crystal & case & method & remark & result \\
\hline
clean MgO(100) slab & O atom (bonded to C and Ti, and to Mg of the surface; one of 4 alike) of intact adsorbed Ti(OiPr)4, coverage 0.57 per nm² & r2SCAN+rVV10 & - & d_O-C 1.42 angstrom; d_O-Ti 1.92 angstrom; bond length between adsorbate O and surface Mg 2.25 angstrom; height along the surface normal, measured from the adsorbate-free slab's topmost heavy atom 2.3 angstrom \\
pristine (010) facet of β-phase Ga2O3 & O atom (bonded to C, and to Ga of the surface) of intact adsorbed acetylacetone (enol), coverage 0.73 per nm² & r2SCAN+rVV10 & the surface is metastable, as it has a lower form; at best metastable, as a reacted form is lower; a bond of the surface opens & d_O-C 1.27 angstrom; bond length between adsorbate O and surface Ga 1.88 angstrom; height along the surface normal, measured from the adsorbate-free slab's topmost heavy atom 1.4 angstrom \\
pristine ruthenium (0001) substrate & O atom (bonded to C and Si) of intact adsorbed Si(nPr)(OMe)3, coverage 0.63 per nm² & r2SCAN+rVV10 & - & d_O-C 1.43 angstrom; d_O-Si 1.63 angstrom; height along the surface normal, measured from the adsorbate-free slab's topmost heavy atom 4.6 angstrom \\